DFT results

With r2SCAN+rVV10, we obtain for Y,Ta-codoped polar orthorhombic Hf0.5Zr0.5O2 (Pca2₁) with 6.25% Y and 6.25% Ta on the cation sites (zero pressure, single Hf14Zr14Y2Ta2O64 SQS realization, lowest switching path found with all atoms free to move independently, 32 f.u.) (remark: not checked against measurements) a switching barrier of 46.9 meV per formula unit.
With DFT-r2SCAN, we obtain for HfO2 in the polar orthorhombic (Pca2₁) phase with anion-site N (6.25%) and compensating vacancies on 3.12% of the O sites (mechanically free, Hf32O58N4 cell, homogeneous polarization reversal along the pathway through the tetragonal polymorph) (remark: not checked against measurements; the tetragonal structure is distorted) a switching barrier of 34.3 meV per formula unit, an energy of the reversed state relative to the start, with the dopants left in place of 8.4 meV per formula unit and a spontaneous polarization (half the charge switched along c) of 40.7 μC/cm².
Calculations on Gd–Ga co-doped polar o-phase Hf0.5Zr0.5O2 (Pca2_1) with Gd on 6.25% and Ga on 6.25% of cation sites, compensated by vacancies on 3.12% of O sites (fully relaxed, one Hf14Zr14Gd2Ga2O62 SQS, uniform shift-across (SA) switching path through Pbcm, O passing through the cation planes) with DFT (LDA) (remark: not checked against measurements; includes an atom's hop to another site) yield a switching barrier of 145.9 meV per formula unit, an energy of the reversed state relative to the start, with the dopants left in place of 5.2 meV per formula unit and a spontaneous polarization (half the charge switched along c) of 71.9 μC/cm².
Calculations on Ta/N co-substituted polar orthorhombic ZrO2, Ta at 3.12% of the cation sublattice and N at 1.56% of the anion sublattice (zero pressure, single Zr31TaO63N SQS realization, lowest switching path found with all atoms free to move independently, 32 f.u.) with r2SCAN+rVV10 (remark: not checked against measurements; its saddle is one of uniform reversal) yield a switching barrier of 41.3 meV per formula unit.
Calculations on Gd–Ge co-doped polar o-phase HfO2 (Pca2_1) with Gd on 12.5% and Ge on 6.25% of cation sites, compensated by vacancies on 3.12% of O sites (fully relaxed, one Hf26Gd4Ge2O62 SQS, uniform shift-across (SA) switching path through Pbcm, O passing through the cation planes) with r2SCAN+rVV10 (remark: not checked against measurements; includes an atom's hop to another site) yield a switching barrier of 177.2 meV per formula unit, an energy of the reversed state relative to the start, with the dopants left in place of 13.4 meV per formula unit and a spontaneous polarization (half the charge switched along c) of 74.2 μC/cm².
Calculations on Ca,Nb-codoped polar orthorhombic Hf0.5Zr0.5O2 (Pca2₁) with 6.25% Ca and 12.5% Nb on the cation sites (fully relaxed, one Hf13Zr13Nb4Ca2O64 SQS, uniform shift-across (SA) switching path through Pbcm, O passing through the cation planes) with r2SCAN+rVV10 (remark: not checked against measurements) yield a switching barrier of 136.4 meV per formula unit, an energy of the reversed state relative to the start, with the dopants left in place of 3.2 meV per formula unit and a spontaneous polarization (half the charge switched along c) of 67.4 μC/cm².
Calculations on the polar Pca2₁ phase of Hf0.5Zr0.5O2 with 6.25 cat.% Al and compensating vacancies on 1.56% of O sites ((001) film, -3% biaxial strain, one Hf15Zr15Al2O63 SQS, lowest-barrier unconstrained switching path found, 32 f.u.) with DFT (LDA) (remark: not checked against measurements) yield a switching barrier of 31.7 meV per formula unit.
Calculations on the polar Pca2₁ phase of Hf0.5Zr0.5O2 with 3.12 cat.% Zn and compensating vacancies on 1.56% of O sites (stress-free, one SQS (Zr16Hf15ZnO63), homogeneous switching, polar layers become spacers and spacers become polar) with r2SCAN+rVV10 (remark: not checked against measurements; another path to the same state is lower) yield a switching barrier of 102.6 meV per formula unit.
With r2SCAN+rVV10, we obtain for the wurtzite polymorph of Ga0.75Sc0.25N with 2.08 vacancies per 100 cation sites charge-balanced by 2.08 vacancies per 100 N sites (σ = 0, Ga35Sc12N47 SQS (one configuration), homogeneous P reversal, wurtzite → h-BN-like → inverted wurtzite) (remark: not checked against measurements) a switching barrier of 246.7 meV per formula unit and an energy of the reversed state relative to the start, with the dopants left in place of 7.0 meV per formula unit.
With r2SCAN+rVV10, we obtain for Ge-doped polar orthorhombic (Pca2_1) Hf0.5Zr0.5O2 with Ge on 6.25% of the cation sites and uncompensated vacancies on 3.12% of the O sites (stress-free, one SQS (Hf15Zr15Ge2O62), homogeneous switching, polar layers become spacers and spacers become polar) (remark: not checked against measurements) a switching barrier of 61.7 meV per formula unit, an energy of the reversed state relative to the start, with the dopants left in place of 36.6 meV per formula unit and a spontaneous polarization (half the charge switched along c) of 43.5 μC/cm².
With r2SCAN+rVV10, we obtain for Al/F co-substituted polar orthorhombic HfO2, Al at 6.25% of the cation sublattice and F at 3.12% of the anion sublattice (stress-free, one SQS (Hf30Al2O62F2), homogeneous switching, polar layers become spacers and spacers become polar) (remark: not checked against measurements) a switching barrier of 68.2 meV per formula unit, an energy of the reversed state relative to the start, with the dopants left in place of 31.9 meV per formula unit and a spontaneous polarization (half the charge switched along c) of 46.0 μC/cm².
Calculations on wurtzite ZnO containing 16.7 at.% magnesium relative to total cations ((0001)-oriented film at -2% epitaxial strain, biaxial, one Zn40Mg8O48 special quasirandom structure, uniform switching through the hexagonal layered (h-BN-type) phase) with HSE06 on r2SCAN+rVV10 geometries (remark: not checked against measurements) yield a switching barrier of 363.0 meV per formula unit.
Calculations on the polar Pca2₁ phase of Hf0.5Zr0.5O2 with 6.25 cat.% Cd and compensating vacancies on 3.12% of O sites (fully relaxed, one Hf15Zr15Cd2O62 SQS, uniform shift-across (SA) switching path through Pbcm, O passing through the cation planes) with DFT-PBEsol (remark: not checked against measurements) yield a switching barrier of 143.4 meV per formula unit, an energy of the reversed state relative to the start, with the dopants left in place of 1.2 meV per formula unit and a spontaneous polarization (half the charge switched along c) of 62.8 μC/cm².
Calculations on polar orthorhombic (Pca21) ZrO2 with Y on 6.25% of the cation sites and compensating vacancies on 1.56% of the O sites (stress-free, one quasi-random Zr30Y2O63 cell, lowest unconstrained path found for polarization reversal in 32 formula units) with r2SCAN+rVV10 (remark: not checked against measurements) yield a switching barrier of 27.5 meV per formula unit.
Calculations on wurtzite GaN containing 50 at.% scandium relative to total cations ((0001)-oriented film at -1% epitaxial strain, biaxial, one Ga24Sc24N48 special quasirandom structure, uniform switching through the hexagonal layered (h-BN-type) phase) with DFT-r2SCAN (remark: not checked against measurements) yield a switching barrier of 244.0 meV per formula unit and an energy of the reversed state relative to the start, with the dopants left in place of 1.3 meV per formula unit.
With r2SCAN+rVV10, we obtain for the polar Pca2₁ phase of Hf0.5Zr0.5O2 with 6.25 cat.% Ga and compensating vacancies on 1.56% of O sites ((001) layer under equibiaxial strain of -1%, one Hf15Zr15Ga2O63 special quasi-random cell, domain-wall-free switching through Pbcm with oxygen displaced across the cation layers) (remark: not checked against measurements) a switching barrier of 134.9 meV per formula unit, an energy of the reversed state relative to the start, with the dopants left in place of 8.6 meV per formula unit and a spontaneous polarization (half the charge switched along c) of 70.3 μC/cm².
Calculations on polar orthorhombic (Pca21) ZrO2 with Ce on 6.25% of the cation sites ((001) film at -1% biaxial strain, one quasi-random Zr30Ce2O64 cell, uniform polarization reversal with oxygen crossing the cation planes, through Pbcm) with DFT-PBEsol (remark: not checked against measurements) yield a switching barrier of 131.3 meV per formula unit, an energy of the reversed state relative to the start, with the dopants left in place of -0.2 meV per formula unit and a spontaneous polarization (half the charge switched along c) of 67.8 μC/cm².
With HSE06 on r2SCAN+rVV10 geometries, we obtain for wurtzite AlN with In on 16.7% of the cation sites, with the dopants filling whole columns along c (stress-free, Al40In8N48 cell, uniform polarization reversal through the layered hexagonal structure) (remark: not checked against measurements) a switching barrier of 329.3 meV per formula unit.
With DFT-r2SCAN, we obtain for wurtzite GaN containing 8.33 at.% scandium relative to total cations ((0001) film, +3% biaxial strain, one Ga44Sc4N48 SQS, lowest-barrier unconstrained switching path found, 48 f.u.) (remark: not checked against measurements) a switching barrier of 90.7 meV per formula unit.
With DFT-PBEsol, we obtain for polar orthorhombic (Pca21) HfO2 with Yb on 6.25% of the cation sites and compensating vacancies on 1.56% of the O sites (stress-free, one quasi-random Hf30Yb2O63 cell, lowest unconstrained path found for polarization reversal in 32 formula units) (remark: not checked against measurements) a switching barrier of 52.0 meV per formula unit.
Calculations on wurtzite GaN containing 8.33 at.% gadolinium relative to total cations (zero pressure, single Ga44Gd4N48 SQS realization, lowest switching path found with all atoms free to move independently, 48 f.u.) with DFT (LDA) (remark: not checked against measurements) yield a switching barrier of 100.9 meV per formula unit.
With DFT (LDA), we obtain for FE-phase HfO2 (Pca21) with [Al] = 12.5% of cation sites, compensating [V_O] = 3.12% of O sites and the dopants filling consecutive cation c-planes one by one (homogeneous switching, Pca2_1 → Pbcm → Pca2_1 with O crossing the cation planes, stress-free Hf28Al4O62 cell) (remark: not checked against measurements) a switching barrier of 115.5 meV per formula unit, an energy of the reversed state relative to the start, with the dopants left in place of -0.1 meV per formula unit and a spontaneous polarization (half the charge switched along c) of 73.4 μC/cm².
With DFT (LDA), we obtain for the polar Pca2₁ phase of ZrO2 with 3.12 cat.% Cd and compensating vacancies on 1.56% of O sites (zero pressure, single Zr31CdO63 SQS realization, lowest switching path found with all atoms free to move independently, 32 f.u.) (remark: not checked against measurements) a switching barrier of 22.8 meV per formula unit.
With r2SCAN+rVV10, we obtain for polar orthorhombic (Pca21) Hf0.5Zr0.5O2 with Mg on 3.12% of the cation sites and compensating vacancies on 1.56% of the O sites ((111) film at -1% biaxial strain, one quasi-random Zr16Hf15MgO63 cell, lowest unconstrained path found for polarization reversal in 32 formula units) (remark: not checked against measurements) a switching barrier of 38.4 meV per formula unit.
Calculations on the polar Pca2₁ phase of HfO2 with 3.12 cat.% Ba and compensating vacancies on 1.56% of O sites ((001) layer under equibiaxial strain of -3%, one Hf31BaO63 special quasi-random cell, domain-wall-free switching through Pbcm with oxygen displaced across the cation layers) with DFT (LDA) (remark: not checked against measurements) yield a switching barrier of 117.8 meV per formula unit, an energy of the reversed state relative to the start, with the dopants left in place of -0.2 meV per formula unit and a spontaneous polarization (half the charge switched along c) of 63.3 μC/cm².
Calculations on polar orthorhombic (Pca21) ZrO2 with Pb on 6.25% of the cation sites and compensating vacancies on 3.12% of the O sites (stress-free, one quasi-random Zr30Pb2O62 cell, lowest unconstrained path found for polarization reversal in 32 formula units) with r2SCAN+rVV10 (remark: not checked against measurements) yield a switching barrier of 27.0 meV per formula unit.
With DFT-r2SCAN, we obtain for wurtzite GaN with Mg on 25% of the cation sites and Hf on 25% of the cation sites (stress-free, one quasi-random Ga24Mg12Hf12N48 cell, uniform polarization reversal through the layered hexagonal structure) (remark: not checked against measurements) a switching barrier of 126.7 meV per formula unit, an energy of the reversed state relative to the start, with the dopants left in place of -1.0 meV per formula unit and a spontaneous polarization (half the charge switched along c) of 110.0 μC/cm².
With r2SCAN+rVV10, we obtain for the polar Pca2₁ phase of Hf0.5Zr0.5O2 with 6.25 cat.% Sc and compensating vacancies on 1.56% of O sites (Hf15Zr15Sc2O63 SQS (one configuration), (001) film strained biaxially by +1%, collective polarization reversal, o-t-o path) (remark: not checked against measurements) a switching barrier of 49.7 meV per formula unit, an energy of the reversed state relative to the start, with the dopants left in place of 6.4 meV per formula unit and a spontaneous polarization (half the charge switched along c) of 46.9 μC/cm².
With DFT (LDA), we obtain for Gd–Ge co-doped polar o-phase Hf0.5Zr0.5O2 (Pca2_1) with Gd on 6.25% and Ge on 3.12% of cation sites, compensated by vacancies on 1.56% of O sites (fully relaxed, one Zr15Hf14Gd2GeO63 SQS, uniform switching through the tetragonal P4_2/nmc structure) (remark: not checked against measurements) a switching barrier of 35.3 meV per formula unit, an energy of the reversed state relative to the start, with the dopants left in place of 22.2 meV per formula unit and a spontaneous polarization (half the charge switched along c) of 47.8 μC/cm².
Calculations on Ca and Zr co-doped wurtzite AlN (16.7% and 16.7% of cation sites, respectively) (zero pressure, single Al32Ca8Zr8N48 SQS realization, lowest switching path found with all atoms free to move independently, 48 f.u.) with DFT (LDA) (remark: not checked against measurements) yield a switching barrier of 38.1 meV per formula unit.
Calculations on the polar Pca2₁ phase of ZrO2 with 9.38 cat.% Mg and compensating vacancies on 4.69% of O sites (fully relaxed, one Zr29Mg3O61 SQS, uniform shift-across (SA) switching path through Pbcm, O passing through the cation planes) with DFT-PBEsol (remark: not checked against measurements; a more distorted form of the stress-free polar phase is lower) yield a switching barrier of 139.4 meV per formula unit, an energy of the reversed state relative to the start, with the dopants left in place of 29.9 meV per formula unit and a spontaneous polarization (half the charge switched along c) of 72.6 μC/cm².
Calculations on the polar Pca2₁ phase of HfO2 with 3.12 cat.% Sr and compensating vacancies on 1.56% of O sites (Hf31SrO63 SQS (one configuration), (001) film strained biaxially by -1%, collective polarization reversal, o-t-o path) with DFT-r2SCAN (remark: not checked against measurements; the tetragonal structure is distorted) yield a switching barrier of 73.8 meV per formula unit, an energy of the reversed state relative to the start, with the dopants left in place of 32.1 meV per formula unit and a spontaneous polarization (half the charge switched along c) of 50.6 μC/cm².